Computed values

HSE06 run on Be3Sn2P4Se (space group P1, No. 1) finished: Nv*K* (electrons, HSE06) = 2.9, minimum eigenvalue of the electron effective mass tensor at the HSE06 level = 0.21 m0, HSE06 electron effective mass along the heaviest direction = 2.28 m0, HSE06 minimum direct CB1–CB2 splitting near the CBM = 0.14 eV, assured electron complexity factor (HSE06) = 2.9, assured electron density-of-states effective mass (HSE06) = 0.87 m0
HSE06 run on CdInPS (space group R3m, No. 160) finished: Nv*K* (electrons, HSE06) = 0.9, minimum eigenvalue of the electron effective mass tensor at the HSE06 level = 0.13 m0, HSE06 electron effective mass along the heaviest direction = 0.13 m0, HSE06 minimum direct CB1–CB2 splitting near the CBM = 1.2 eV, assured electron complexity factor (HSE06) = 0.9, assured electron density-of-states effective mass (HSE06) = 0.12 m0
HSE06 run on AlGeS (space group R-3m) finished: Nv*K* (electrons, HSE06) = 6.4, minimum eigenvalue of the electron effective mass tensor at the HSE06 level = 0.47 m0, HSE06 electron effective mass along the heaviest direction = 0.86 m0, HSE06 minimum direct CB1–CB2 splitting near the CBM = 0.16 eV, assured electron complexity factor (HSE06) = 6.4, assured electron density-of-states effective mass (HSE06) = 1.89 m0
HSE06 run on BeSnP2 (space group Pna2_1, No. 33) finished: Nv*K* (electrons, HSE06) = 2.4, minimum eigenvalue of the electron effective mass tensor at the HSE06 level = 0.27 m0, HSE06 electron effective mass along the heaviest direction = 1.07 m0, HSE06 minimum direct CB1–CB2 splitting near the CBM = 0.02 eV, assured electron complexity factor (HSE06) = 2, assured electron density-of-states effective mass (HSE06) = 0.75 m0
HSE06 run on ordered Ge0.5Si0.5As (space group Cm, No. 8) finished: Nv*K* (electrons, HSE06) = 3.4, minimum eigenvalue of the electron effective mass tensor at the HSE06 level = 0.21 m0, HSE06 electron effective mass along the heaviest direction = 1.59 m0, HSE06 minimum direct CB1–CB2 splitting near the CBM = 0.57 eV, assured electron complexity factor (HSE06) = 3.4, assured electron density-of-states effective mass (HSE06) = 0.83 m0
HSE06 run on LiBeP (space group Pnma, No. 62) finished: Nv*K* (electrons, HSE06) = 9, minimum eigenvalue of the electron effective mass tensor at the HSE06 level = 0.37 m0, HSE06 electron effective mass along the heaviest direction = 0.93 m0, HSE06 minimum direct CB1–CB2 splitting near the CBM = 0.00 eV, assured electron complexity factor (HSE06) = 8.1, assured electron density-of-states effective mass (HSE06) = 2.05 m0
HSE06 run on Sc3Al3C2O5 (space group P6_3/mmc, No. 194) finished: Nv*K* (electrons, HSE06) = 8.5, minimum eigenvalue of the electron effective mass tensor at the HSE06 level = 0.34 m0, HSE06 electron effective mass along the heaviest direction = 10.53 m0, HSE06 minimum direct CB1–CB2 splitting near the CBM = 0.00 eV, assured electron complexity factor (HSE06) = 8.5, assured electron density-of-states effective mass (HSE06) = 2.08 m0
HSE06 run on Zr2OS3 (space group P2_1/m, No. 11) finished: Nv*K* (electrons, HSE06) = 6.3, minimum eigenvalue of the electron effective mass tensor at the HSE06 level = 0.33 m0, HSE06 electron effective mass along the heaviest direction = 19.39 m0, HSE06 minimum direct CB1–CB2 splitting near the CBM = 0.00 eV, assured electron complexity factor (HSE06) = 4.5, assured electron density-of-states effective mass (HSE06) = 2.36 m0
HSE06 run on ZnGa4ON4 (space group R3m, No. 160) finished: Nv*K* (electrons, HSE06) = 1, minimum eigenvalue of the electron effective mass tensor at the HSE06 level = 0.20 m0, HSE06 electron effective mass along the heaviest direction = 0.23 m0, HSE06 minimum direct CB1–CB2 splitting near the CBM = 1.73 eV, assured electron complexity factor (HSE06) = 1, assured electron density-of-states effective mass (HSE06) = 0.21 m0
HSE06 run on ZnInPS (space group R3m) finished: Nv*K* (electrons, HSE06) = 0.9, minimum eigenvalue of the electron effective mass tensor at the HSE06 level = 0.16 m0, HSE06 electron effective mass along the heaviest direction = 0.18 m0, HSE06 minimum direct CB1–CB2 splitting near the CBM = 1.21 eV, assured electron complexity factor (HSE06) = 0.9, assured electron density-of-states effective mass (HSE06) = 0.16 m0
HSE06 run on ZnWN2 (space group R3m, No. 160) finished: Nv*K* (electrons, HSE06) = 3.7, minimum eigenvalue of the electron effective mass tensor at the HSE06 level = 0.26 m0, HSE06 electron effective mass along the heaviest direction = 0.65 m0, HSE06 minimum direct CB1–CB2 splitting near the CBM = 2.27 eV, assured electron complexity factor (HSE06) = 3.7, assured electron density-of-states effective mass (HSE06) = 1.03 m0
HSE06 run on InAsSe3 (space group P3m1, No. 156) finished: Nv*K* (electrons, HSE06) = 1.3, minimum eigenvalue of the electron effective mass tensor at the HSE06 level = 0.17 m0, HSE06 electron effective mass along the heaviest direction = 0.43 m0, HSE06 minimum direct CB1–CB2 splitting near the CBM = 0.93 eV, assured electron complexity factor (HSE06) = 1.1, assured electron density-of-states effective mass (HSE06) = 0.21 m0